DFT results

r2SCAN meta-GGA run on Ba2SSe3 (space group P1, #1), As substitutional on Se (AsSe) (site 2 of 3), 1 out of 18 finished: lattice parameter along the a axis = 4.911 Å, lattice parameter b = 5.441 Å, lattice parameter c = 8.579 Å, average distance from the impurity site to the 2 nearest atoms = 2.351 Å, volumetric strain based on volume per atom = 0.424 %
DFT (PBEsol) run on Al3IrNb2 (space group P63/mmc, #194), (10-10)-oriented surface, film thickness 13.4 Å finished: specific surface energy = 2.00 J m⁻²
HSE03 run on B4Mn3 (space group Immm, #71), (100)-oriented surface, film thickness 5.8 Å (remark: doubtful: it includes the strain energy of another functional's geometry) finished: specific surface energy = 2.75 J m⁻²
optPBE-vdW run on YNi4Zn8 (space group C2/m), neutral N interstitial, 26-atom cell finished: N(E) within ~0.4 eV of EF = 0.436 states/eV per atom
PBEsol+SOC run on CoRu4, thin (0001)-oriented layer, approximately 11 Å thick, {111} in cubic notation, with copper replacing the outermost ruthenium (remark: doubtful) finished: total magnetic moment per atom = 0.23 μB per atom
HSE06 hybrid DFT run on BeP2Rb4 (space group R-3m, #166), (11-20)-oriented surface, film thickness 14.4 Å finished: calculated min. direct gap = 0.950 eV
MACE-MPA-0 (machine-learned potential) run on CuInLu (space group P-62m, #189) finished: mean atomic volume = 20.3 Å³ per atom
HSE06 hybrid DFT run on AsGePZn (space group I212121, #24), B substitutional on Ge (BGe), 1 out of 8 finished: calculated largest spacing between adjacent energy levels near the Fermi level = 1.623 eV, calculated ε(lowest unoccupied) − ε(highest occupied) = 0.000 eV
HSE06 hybrid DFT run on AlCrPt2 (space group P4/mmm, #123) finished: elastic stiffness constant C13 = 156.2 GPa, elastic stiffness constant C33 = 269.7 GPa, elastic stiffness constant C44 = 93.38 GPa, maximum site-projected spin moment = 3.730 μB, Hill-averaged Poisson ratio = 0.315
vdW-DF2 run on VMnFeAl (space group F-43m) (remark: doubtful) finished: N(E) within ~0.2 eV of EF = 0.705 states/eV per atom, average Fermi velocity = 2.085 10⁵ m/s, spin polarization around the Fermi energy = -90.99 %, maximum site-projected spin moment = 0.901 μB
HSE06 hybrid DFT run on AlHfNTi2 (space group Cmcm, #63), (110)-oriented surface, film thickness 8.9 Å finished: N(E) within ~0.2 eV of EF = 0.540 states/eV per atom
r2SCAN meta-GGA run on Ir4Nb3V (space group I4/mmm, #139) finished: density = 14.84 g cm⁻³, average nearest-neighbor distance = 2.770 Å, lattice parameter along the a axis = 5.668 Å, lattice parameter c = 7.650 Å, average distance between Nb and its 12 nearest neighbours = 2.792 Å, average distance between V and its 12 nearest neighbours = 2.792 Å
DFT-LDA run on CoRh2Ru (space group P4/mmm, #123), (110)-oriented surface, film thickness 3.7 Å finished: work function = 5.35 eV
optB86b-vdW run on Ni12Re2W (space group I4/m, #87) (remark: doubtful: it includes the strain energy of another functional's geometry) finished: enthalpy of formation = -0.08 eV per atom
HSE06 hybrid DFT run on CoPt2 (space group I41/amd, #141), (001)-oriented surface, film thickness 22.9 Å finished: work function = 5.02 eV
DFT (PBEsol) run on Al5In2P3Sb4 (space group Cm, #8), neutral missing Al atom (VAl) (site 5 of 5), 42-atom supercell, referenced to the pure elements finished: defect formation enthalpy ΔHf = 1.92 eV